Calculated properties

We ran BEEF-vdW on a (10-10)-oriented Ru3ScSn2 surface (P-3m1) (11.7 Å film) (remark: doubtful: it includes the strain energy of another functional's geometry) and found that its surface energy per unit area is 1.94 J m-2. We ran HSE on a (110)-oriented chalcopyrite AlLiTe2 surface (20.2 Å film) and found that its surface energy per unit area is 0.37 J m-2. When a (110)-oriented AuGa2Sc3 surface (P4/mmm) (4.8 Å film) is calculated with HSE (remark: doubtful: it includes the strain energy of another functional's geometry), the surface energy per unit area is 1.23 J m-2. We ran GGA-PBEsol on the (10-10) surface of BaPd2Au (R-3m) (5.3 Å film) and found that its surface energy per unit area is 1.06 J m-2. When a (100)-oriented GeMgMn surface (P4/nmm) (7.7 Å film) is calculated with MACE-MPA-0 (machine-learned potential), the surface energy per unit area is 1.08 J m-2. When a (100)-oriented GdO4Sr2 surface (Pbam) (9.2 Å film) is calculated with GGA-PBEsol, the surface energy per unit area is 1.24 J m-2. We ran rev-vdW-DF2 on the (100) surface of CdZn2S3 (Imm2) (9.7 Å film) (remark: doubtful: it includes the strain energy of another functional's geometry) and found that its surface energy per unit area is 0.56 J m-2. When the (10-10) surface of Zr3CoNi2Al3 (P-62m) (5.9 Å film) is calculated with HSE12 (remark: doubtful: it includes the strain energy of another functional's geometry), the surface energy per unit area is 2.23 J m-2. We ran HSE on a (010)-oriented Cu5Pd6Ta surface (Cmmm) (11.8 Å film) (remark: doubtful: it includes the strain energy of another functional's geometry) and found that its surface energy per unit area is 1.36 J m-2. We ran PET-OMAD-S (machine-learned potential) on a (100)-oriented AsPdY surface (Pnma) (6.9 Å film) and found that its surface energy per unit area is 1.25 J m-2. We ran r2SCAN+rVV10 on the (110) surface of MnAl (Pm-3m) (6.2 Å film) and found that its surface energy per unit area is 1.71 J m-2. We ran optPBE-vdW on the (101) surface of Ta4Ir5Zn (P4/mmm) (11.4 Å film) (remark: doubtful: it includes the strain energy of another functional's geometry) and found that its surface energy per unit area is 2.80 J m-2. We ran HSE on a (010)-oriented MoNbW3 surface (Fmm2) (9.0 Å film) (remark: doubtful: it includes the strain energy of another functional's geometry) and found that its surface energy per unit area is 3.41 J m-2. We ran r2SCAN+rVV10 on a (110)-oriented AgAl5Co4 surface (P4/mmm) (6.0 Å film) and found that its surface energy per unit area is 2.37 J m-2. We ran LDA on a (100)-oriented AgBaFSe surface (P4/nmm) (8.6 Å film) (remark: doubtful: it includes the strain energy of another functional's geometry) and found that its surface energy per unit area is 0.64 J m-2. We ran PET-OMAD-S (machine-learned potential) on the (110) surface of MgPd2Zn (P4/mmm) (6.2 Å film) and found that its surface energy per unit area is 1.28 J m-2. We ran HSE on the (001) surface of LiInSi2O6 (C2/c) (5.1 Å film) and found that its surface energy per unit area is 1.30 J m-2. We ran PET-OMat-S (machine-learned potential) on a (101)-oriented Al4CrFe5 surface (P4/mmm) (11.0 Å film) and found that its surface energy per unit area is 2.40 J m-2. When a (100)-oriented BaGeIrSn surface (P4/nmm) (4.2 Å film) is calculated with GGA-PBEsol, the surface energy per unit area is 0.83 J m-2. We ran HSE on a (11-20)-oriented Ca2CuNi surface (R3m) (6.1 Å film) (remark: doubtful: it includes the strain energy of another functional's geometry) and found that its surface energy per unit area is 0.79 J m-2. When a (11-20)-oriented Mg2Pb3S3Se2 surface (R3m) (8.1 Å film) is calculated with r²SCAN (remark: doubtful: the cells may differ in a second way, such as a distortion that only some of them made, so their differences needn't come from the stated change), the surface energy per unit area is 0.33 J m-2. We ran MS1 on a (110)-oriented Cd2HgSSe2 surface (Cmc2_1) (12.8 Å film) (remark: doubtful: it includes the strain energy of another functional's geometry) and found that its surface energy per unit area is 0.19 J m-2. We ran rigid-ion Morse (force field) on a (010)-oriented Li2O3Zr surface (Cmmm) (4.7 Å film) and found that its surface energy per unit area is 0.73 J m-2. When a (10-10)-oriented Co3GaTi2 surface (P-3m1) (10.6 Å film) is calculated with WC (remark: doubtful: it includes the strain energy of another functional's geometry), the surface energy per unit area is 2.82 J m-2.